Simulation summary

| Compound | Symmetry | Case | Method | Remark | Result |
|---|---|---|---|---|---|
| Cu3AsSe4 | P-43m | - | r2SCAN | - | volume per atom 21.5 Å^3/atom |
| tungsten | Cccm | - | HSE06 | - | density of states within about 0.2 eV of the Fermi energy 0.730 states/eV per atom |
| MgZnCd2TeSe3 | Cm | - | PBEsol+D3(BJ) | doubtful: it includes the strain energy of another functional's geometry | E_form -0.56 eV/atom |
| B2NP | R3m | - | HSE06 | - | E_form -0.35 eV/atom |
| Hf2TiTe6 | P-3m1 | -1% biaxial strain in the (0001) plane | r2SCAN+D3(BJ) | - | volume per atom 29.0 Å^3/atom |
| Rb2SCl6 | Fm-3m | - | PET-MAD-S 1.6 (machine-learned potential) | - | volume per atom 27.3 Å^3/atom |
| Cd5ZnSSe5 | R3 | -0.5% equibiaxial strain in (0001) | MGGAC | - | theoretical band-gap energy 2.01 eV |
| Ti4PdAg3 | P4/mmm | cell parameters taken from Sc4PdAg3 | HSE06 | - | net spin moment 0.77 μ_B/atom |